DFT results

Crystal & Space group & System & Functional & Result \\
\hline
HoCu4Al8 & I4/mmm, tetragonal & - & r²SCAN+rVV10 & V/N 14.8 Å³ per atom \\
CaAl2Br8 & C2/m, monoclinic & Co_Al defect & r²SCAN+rVV10, against HSE06's band edges & depth of the donor charge transition level from the CBM 4.86 eV; acceptor CTL w.r.t. VBM 2.07 eV; trap depth of the deepest defect level, relative to the nearest band edge 2.07 eV; defect-related photoluminescence (PL) peak energy 2.68 eV; classical capture barrier 3.73 eV \\
Mg3WO6 & R3 & - & DFT (r2SCAN) & elastic shear modulus 84.8 GPa; elastic modulus 215 GPa \\
niggliite (PtSn) & - & (11-20) surface plane & DFT (r2SCAN) & surface energy γ 1.16 J/m2 \\